PBE0 gives KAtF6 in Fm-3m a volume of 26.2 A^3/atom. DFT-r2SCAN gives Ni₃IrGe₃Sb in Pm, monoclinic a volume of 14.9 A^3/atom. r2SCAN+U predicts that LiFe(SeO3)2 in I-42d has a volume of 14.3 A^3/atom. r2SCAN+rVV10 gives Rb2Te2 in Immm a volume of 45.6 A^3/atom.